Simulation summary

hybrid DFT (HSE06) predicts that a Si atom (bonded to 1 F at 1.62 Å and 3 Si at 2.34 to 2.37 Å; bonded to the added F; 1.0 Å into the Si0.75Ge0.25 from the interface) at a Si dangling bond (backed by three Si, a centre of the Pb family) with added F (charge 0; 0.3 Å into the Si0.75Ge0.25 from the interface) in a stack of SiO2 on Si0.75Ge0.25(110) strained to Si (remark: one small model of the interface) has a net charge on Si from ground-state IAO population analysis of 0.57 e.
DFT (r2SCAN) gives a Ga atom (bonded to 5 O at 1.83 to 2.15 Å) in non-crystalline In–Ga–Zn oxide with [In]:[Ga]:[Zn] = 1:2:1 (no defects, quench #7) (remark: such values missed their lab check; a learned potential made the glass) a nuclear quadrupole coupling constant C_Q of ⁷¹Ga of -22.1 MHz and a quadrupole asymmetry parameter η of 0.68.
binary-encounter-Bethe (BEB) theory on Hartree-Fock orbitals with an ωB97M-V threshold predicts that gaseous In(CF3)3 (name: tris(trifluoromethyl)indium) (remark: this method missed its lab check; its ionization threshold is unsure) has a maximum total electron-impact ionization cross section of 15.6 Å².
DD-PBE0 on HSE06 geometries predicts that N on O's site next to Ti on Mg's site in MgO in Fm-3m (charge +2, spin 1/2, about C2v symmetry, nucleus: Mg with 5 O at 2.03 to 2.17 Å and 1 N at 2.18 Å, 2.18 Å from the atom with the most spin, mean of 4 alike) (remark: the isotropic part lacks core polarization) has an isotropic part of the ²⁵Mg hyperfine tensor of 0.41 MHz and an anisotropic ²⁵Mg hyperfine coupling constant b (A∥ = a + 2b) of -0.91 MHz.
ωB97M-V//ωB97X-D3(BJ) predicts that the gas-phase reaction Nb((CH3)3CN)(N(CH3)2)3 + CH3OH → Nb((CH3)3CNH)(N(CH3)2)3(CH3O) has a transmission coefficient κ (Eckart tunneling, highest TS, 100 °C) of 3.1, a transmission coefficient κ (Eckart tunneling, highest TS, 200 °C) of 2.1, a transmission coefficient κ (Eckart tunneling, highest TS, 300 °C) of 1.6 and a transmission coefficient κ (Eckart tunneling, highest TS, 400 °C) of 1.4.
DD-PBE0 on HSE06 geometries predicts that osmium incorporated on the indium sublattice (Os_In) in bixbyite In2O3 in Ia-3 (charge +1, spin 1, on the In site with 6 O at a mean 2.18 Å, about Ci symmetry, nucleus: In with 6 O at 2.12 to 2.22 Å, 3.83 Å from the atom with the most spin, mean of 4 alike) (remark: rough, as it's sensitive to the k-mesh; the isotropic part lacks core polarization) has a ¹¹⁵In isotropic hyperfine constant of 6.91 MHz and a ¹¹⁵In dipolar hyperfine coupling T (A∥ = A_iso + 2T) of 0.54 MHz.
r2SCAN+rVV10 predicts that the band of the B-O stretch of O bonded to B and Si (one mode per cell) at the reacting site after the step O-H* + BCl3 → O-BCl2* + HCl on α-cristobalite SiO2(101) with 4.9 single silanols per nm² (1.6 nm² cell) (remark: the product may have lower forms) has a d_avg of the bonds involved in the stretching mode of 1.333 angstrom and a bond-parallel Cartesian force constant k∥ between the two bonded atoms of 34.8 eV/Å².
RPBE//rev-vdW-DF2 predicts that the reaction Mo(PF3)6* → Mo(PF3)5* + PF3* on Mo/Si-terminated tetragonal MoSi2(110) (remark: only an estimate, as no saddle converged; the reactant is unbound in this method, so this means little) has an energy barrier for the surface reaction from the adsorbed initial state of 1.60 eV.
r2SCAN+rVV10 predicts that a Cl atom (bonded to 2 Zr of the surface) of reacted SOCl2 (split into ClOS (on O and Zr) and Cl (on Zr)) on clean m-ZrO2(-111) (adsorbate coverage of 0.75 per nm²) (remark: other products may be lower) has a shortest Cl–Zr bond length to the surface of 2.66 angstrom, a distance from Cl to the farthest surface Zr atom bonded to it of 3.03 angstrom and a height above the topmost non-hydrogen atom of the adsorbate-free surface of 1.0 angstrom.
DFT (r2SCAN) predicts that an O atom (bonded to 4 Zn; 3.00 Å from the defect) at an O vacancy holding two H (charge 0; as two H on metals; the missing O was bonded to 4 Zn; nearest metals Zn at 1.6 Å, Zn at 2.1 Å, Zn at 2.1 Å, Zn at 2.7 Å and Zn at 3.5 Å) in amorphous Ga-Zn-O with Ga:Zn = 1:5 (remark: such values missed their lab check; a learned potential made the glass; includes a lasting rearrangement of the glass) has an oxygen-17 quadrupolar coupling C_Q of -2.42 MHz and a quadrupole asymmetry parameter η of 0.51.
r2SCAN on HSE06 geometries gives Ga on Hf's site next to N on O's site in HfZrO4 in Pc (polar orthorhombic phase, Hf and Zr in alternate (001) planes, charge +1, spin 1/2, on the O site with 2 Hf and 1 Zr at a mean 2.11 Å, about C1 symmetry, nucleus: O with 2 Zr at 1.97 to 2.04 Å, 2.79 Å from the atom with the most spin) a ¹⁷O CQ of -1.13 MHz and an atomic spin population (Voronoi partitioning) of 0.020 electrons.
HSE06 on r2SCAN geometries predicts that an O atom (bonded to 2 In and 1 Ga at 1.83 to 2.15 Å) in non-crystalline In–Ga–Zn oxide with [In]:[Ga]:[Zn] = 2:3:1 (no defects, quench #5) (remark: such values missed their lab check; a learned potential made the glass) has an oxygen-17 quadrupolar coupling C_Q of 6.39 MHz.
hybrid DFT (HSE06) gives a pair made of tin incorporated on the hafnium sublattice and barium incorporated on the hafnium sublattice (Sn_Hf–Ba_Hf) in monoclinic HfO2 (minimum-energy configuration at every charge state) (remark: not checked against measurements) a change in defect formation energy at -1.5% volumetric strain under hydrostatic deformation, charge state -2, Fermi level at the VBM of 416 meV, a change in defect formation energy at +1.5% volumetric strain under hydrostatic deformation, charge state -2, Fermi level at the VBM of -422 meV, a strain-induced shift in formation energy under +2% in-plane biaxial strain on (001), q = -2, EF = E_VBM of -766 meV, a change in defect formation energy at -1% strain under uniaxial stress along [100], charge state -2, Fermi level at the VBM of 199 meV and a change in defect formation energy at +1% strain under uniaxial stress along [100], charge state -2, Fermi level at the VBM of -212 meV.
r2SCAN on r2SCAN+rVV10 geometries gives an N atom (bonded to 2 C and Zr; one of 3 alike) of intact adsorbed Zr(NMe2)4 on amorphous Al2O3 with 7.2 OH per nm² (coverage 0.45 per nm²) (remark: one small patch, and a learned potential made the glass; the surface is metastable, as it has a lower form; at best metastable, as a reacted form is lower) a net Bader charge of the nitrogen atom in the ground state of -1.28 e, a final-state Bader charge of N, including the core-hole charge of -1.20 e, an increase in the adsorbate's Bader electron population with the core hole (an overestimate of the charge transfer) of 0.10 and a max–min spread in initial-state N 1s chemical shifts among like atoms of 0.35 eV.
r2SCAN+rVV10 predicts that the etch step (*Si)SiF3 + Br2(g) → *SiBr + SiBrF3(g) (Br2 breaking the last Si-Si back bond; once the site has reacted with 2 F2) on F/Si(100)-(2×1) with F-Si-Si-F dimers (1.18 nm² surface cell) (remark: its k-points omit Γ, so the gap may be too wide) has a highest occupied level of the slab relative to the vacuum level before reaction of -6.89 eV and a vacuum-aligned LUMO level of the starting slab of -5.26 eV.
DFT (r2SCAN) predicts that a (110)-oriented NiSi surface in Pnma (MnP-type structure, axes b < a < c, 16.8 Å slab, relaxed in the 1×1 cell, a corrugated cut whose sides interlock by 0.40 Å, with Si outermost on both sides, for the outermost Si atom) has an atomic displacement along the outward surface normal from the bulk-truncated position of -0.70 angstrom, a displacement parallel to the surface from the ideal bulk site of 1.16 angstrom, a partial charge from Bader analysis of 0.29 e and a closest Si-Ni contact of 2.25 angstrom.
RPBE on r2SCAN geometries predicts that dissolved Mn in RhSi in Pnma (rich limits set by the pure elements or spontaneous vacancies, ignoring other compounds) (remark: the same calculation in r2SCAN missed its lab check; this route is in doubt) has a Q (V_Rh mechanism, equilibrium, Rh-rich, from the most stable site) of 5.72 eV and an equilibrium activation energy Q for diffusion via Rh vacancies in the Si-rich limit, measured from its lowest-energy site of 3.59 eV.
r2SCAN with HSE06 band edges predicts that the silver interstitial (Ag_i) in diamond (C) (remark: a lower state may be missing; not converged with the cell's size; such peaks were too low in GaN) has a photoluminescence peak energy for radiative recombination of a valence-band hole with the defect in charge state -1 of 2.79 eV.
hybrid DFT (HSE06) gives a near-interfacial O_i defect in the SiO2-on-4H-SiC(11-20) structure (1.7 Å into the 4H-SiC from interface 2, bonded to 3 Si at charge +2, bonded to 1 C + 1 Si at charge -2) (remark: one site in one model) a net magnetic moment (spin only) in charge state -1 of 1 μ_B, a length of the shortest bond formed by the O atom, with C, charge state -1 of 1.430 angstrom, an IAO charge of the O atom, charge state -1 of -0.66 e and a max. Hirshfeld spin per atom (C, q = -1) of 0.58 μ_B.
rev-vdW-DF2 predicts that RuF5(ads) on C2H5-precovered Ru(0001) with a C2H5 areal density of 4.9 × 10^14 cm⁻² (surface cell area 1.02 nm²) (remark: the layer rearranges into a higher form than its reference, and a lower one may exist; the layer has a lower arrangement that the search missed; the search may have missed a lower arrangement of the layer) has a q_Bader(ads) of -1.71 e, a work-function difference between the surface with and without the adsorbate of 1.32 eV and a largest harmonic frequency of the adsorbed species of 557 cm⁻¹.
hybrid DFT (HSE06) gives the silver interstitial (Ag_i) in ordered ZnSe0.25S0.75 in P-43m (ordered alloy) a dNN(Ag–Zn) at q = +1 of 2.60 angstrom and a dNN(Ag–Se) at q = -1 of 2.49 angstrom.
hybrid DFT (HSE06) predicts that a pair made of manganese incorporated on the gallium sublattice and boron incorporated on the gallium sublattice (Mn_Ga–B_Ga) in GaN (charge -1, spin 5/2, about C1 symmetry, nucleus: Ga with 4 N at 1.90 to 1.96 Å, 3.24 Å from the atom with the most spin) (remark: the isotropic part lacks core polarization) has a ⁶⁹Ga principal hyperfine coupling constant (smallest in magnitude) of 8.21 MHz, an intermediate-magnitude principal value of the ⁶⁹Ga hyperfine tensor of 8.94 MHz and a ⁶⁹Ga A-tensor eigenvalue of largest magnitude of 10.3 MHz.
DFT (r2SCAN) gives a pair made of arsenic at a substitutional site and arsenic at a substitutional site (As_Ge–As_Ge) in Ge (minimum-energy configuration at every charge state) (remark: the pair may not be bound) a principal value of the isotropic elastic dipole tensor, P, for q = +2 and EF = E_VBM (positive = expansive) of 3.3 eV.
DFT (LDA) gives monoclinic (P21/c) HfO2 with La on 12.5% of the cation sites and compensating vacancies on 3.12% of the O sites, with the dopants filling adjacent cation planes in turn, normal to the polar phase's c axis (stress-free, Hf28La4O62 cell) (remark: not checked against measurements) a pseudocubic lattice parameter, shortest axis of 5.102 angstrom, an intermediate axis length of the pseudocubic unit cell of 5.185 angstrom and a longest pseudocubic lattice constant of 5.271 angstrom.
r2SCAN on HSE06 geometries predicts that a pair made of the hydrogen interstitial and the hydrogen interstitial (H_i–H_i) in cubic Y2O3 (charge +1, spin 1/2, about C1 symmetry, nucleus: O with 4 Y at 2.24 to 2.32 Å and 1 H at 2.54 Å, 2.54 Å from the atom with the most spin) (remark: this charge is never the stable one) has a ¹⁷O CQ of -1.27 MHz and an atomic spin population (Voronoi partitioning) of 0.056 electrons.
RPBE gives the fcc Rh Σ5 (670)/(9-20)[001] ATGB (remark: the same calculation in r2SCAN missed its lab check) a grain boundary formation energy of 1.438 J/m^2.
binary-encounter-Bethe (BEB) theory on Hartree-Fock orbitals with an ωB97M-V threshold predicts that gaseous BCl2(OSiH3) (name: dichloro(siloxy)borane) (remark: this method missed its lab check) has a maximum total electron-impact ionization cross section of 12.4 Å².
optB88-vdW//rev-vdW-DF2 predicts that the reaction Al(C2H5)* + H* → Al* + C2H6* on Al/Cu-terminated θ-CuAl2(101) (remark: the same calculation in rev-vdW-DF2 missed its lab check) has an activation barrier with respect to the separately adsorbed reactants of 1.55 eV.
transition-state theory with Eckart tunneling on r2SCAN-D4//ωB97X-D3(BJ) predicts that the gas-phase protolysis Ti(N(CH3)2)4 + (CH3)3CNH2 → Ti((CH3)3CNH)(N(CH3)2)3 + HN(CH3)2 (remark: the same calculation in ωB97M-V missed its lab check on rates) has a log10 rate constant (cm3 molecule-1 s-1, 100 °C, high-P limit) of -22.7, a log10 rate constant (cm3 molecule-1 s-1, 200 °C, high-P limit) of -21.4, a log10 rate constant (cm3 molecule-1 s-1, 300 °C, high-P limit) of -20.5 and a log10 rate constant (cm3 molecule-1 s-1, 400 °C, high-P limit) of -19.8.
harmonic transition-state theory on optB88-vdW//rev-vdW-DF2 predicts that *AlHF2 → *AlF2 + *H on NiAl(100) (Al-terminated) (remark: the same calculation in rev-vdW-DF2 missed its lab check on barriers) has a log10 of the rate constant of the forward reaction in s⁻¹ at 200 °C of 9.0, a log10 of the rate constant of the forward reaction in s⁻¹ at 300 °C of 9.7, a log10 of the rate constant of the forward reaction in s⁻¹ at 400 °C of 10.2, a log10(k_rev/s⁻¹) at 300 °C, per site at unit coverages of 9.2 and a log10 of the reactive sticking probability at 300 °C of 0.0.
DFT (r2SCAN) gives B_i at the tetragonal WSi2(110)/Ta-terminated WC-type TaN(0001) coincidence-lattice interface (one solute atom per 0.71 nm², with TaN strained 3.1% and 2.3% to fit a 4:9 surface-cell match at 0.2° rotation) (remark: this method missed its lab check; an idealized interface, with no sites tried inside the TaN; the host has moments that may be an artifact; the conductor would break within itself first) a Rice-Wang strengthening energy per solute atom (positive = strengthening, negative = embrittling), solute remaining on the WSi2 surface of -0.02 eV and a solute-induced change in the work of separation per unit area, with the solute left on the WSi2 fracture surface of 0.00 J/m^2.
hybrid DFT (HSE06) gives K on Ga's site in β-Ga2O3 in C2/m (on the Ga site with 6 O neighbours at a mean 2.00 Å, net spin 0 μB at charge 0 and 1 μB at charge -1) (remark: one charge is never the lowest (negative U)) an offset ΔQ of the potential energy curve minima for charge states 0 and -1 of 4.91 amu^½ Å and a max. atomic displacement, 0/-1 of 0.59 angstrom.